Computed values

PBE0@PBE run on AlBN2 [No. 160], -3% biaxial strain parallel to (11-20), zero out-of-plane strain finished: calculated band gap E_g = 5.04 eV
HSE06@PBE run on T2-MgAl2C2 [No. 164], at 8 gigapascals finished: calculated minimum vertical band gap = 3.925 eV
PET-OMAD-S (machine-learned potential) run on In2AlP3 [No. 44] finished: atomic volume = 23.6 Å³/atom
PBE run on ordered AlSb0.5P0.5 [No. 156] finished: formation energy from the elements = -0.31 eV atom⁻¹
PBEsol run on cubic barium fluoride finished: a = 6.166 Å, theoretical density = 4.968 g/cm3, mean NN distance = 2.670 Å, d_min(Ba–first shell) = 2.670 Å, longest center-to-vertex distance in the Ba coordination polyhedron = 2.670 Å [experiment: a = 6.2 Å (fluorite type), density 4.83 g/cm³ (cubic, 298 K)]
PBEsol run on Sc3AgN [Pm-3m], on the lattice of Sc3InN finished: calculated band gap E_g = 0.00 eV
r2SCAN run on WMo [Cmmm] finished: density of electronic states g(E) within roughly 0.2 eV on either side of the Fermi level = 0.483 states/eV per atom, average v_F = 8.201 10⁵ m/s, direction-averaged Drude plasma frequency = 7.931 eV, ρ × λ (directional average) = 7.449 10⁻¹⁶ Ω m²
AM05 run on AgCuAl [No. 156], in the PtCuAl lattice finished: calculated band gap E_g = 0.00 eV
PBEsol run on CaGe [No. 63], in the CaSi lattice finished: calculated band gap E_g = 0.00 eV
RPBE run on MAX-phase Ti2CGe, -0.75% [0001] uniaxial strain finished: density of electronic states g(E) within roughly 0.2 eV on either side of the Fermi level = 0.423 states/eV per atom, energy difference ΔE with respect to the unstrained lattice = 0.596 meV atom⁻¹, σ (uniaxial, tension positive) = -1.760 GPa
RPBE run on CsCl-type RuTi finished: density of electronic states g(E) within roughly 0.4 eV on either side of the Fermi level = 0.296 states/eV per atom
PBEsol run on rhombohedral Al4C3 [R-3m], +0.8% uniaxial strain along [0001] finished: single-crystal elastic constant C33 = 354.5 GPa, single-crystal elastic constant C44 = 103.4 GPa, energy difference ΔE with respect to the unstrained lattice = 0.756 meV atom⁻¹, σ (uniaxial, tension positive) = 2.791 GPa, VRH Poisson's ratio = 0.216, longitudinal acoustic velocity (polycrystalline average) = 10.28 km s⁻¹